First-principles data

According to a collision-limit estimate on ωB97M(2)//PBE0-D3(BJ), the gas-phase reaction Ni(CO)3(PEt3) → Ni(CO)2(PEt3) + CO (remark: not checked against measurements) has a common logarithm of an upper bound on the high-pressure-limit rate constant in s⁻¹ at 200 °C of 0.4, a common logarithm of an upper bound on the high-pressure-limit rate constant in s⁻¹ at 300 °C of 3.7 and a common logarithm of an upper bound on the high-pressure-limit rate constant in s⁻¹ at 400 °C of 5.9.
At the harmonic transition-state theory on rev-vdW-DF2 level, the reaction Ta(N(CH3)2)3N* + H* → Ta(N(CH3)2)2N* + HN(CH3)2* on N-terminated ε-TaN(10-11) (remark: this method missed its lab check on barriers; a lower path, on which other bonds change too, may exist) shows a log10(k_f/s⁻¹) at 200 °C, per site at unit coverages of -10.1, a log10(k_f/s⁻¹) at 300 °C, per site at unit coverages of -6.0, a log10(k_f/s⁻¹) at 400 °C, per site at unit coverages of -3.1 and a log10 of the site-normalized backward rate constant in s⁻¹ at unit coverages, 300 °C of -5.9.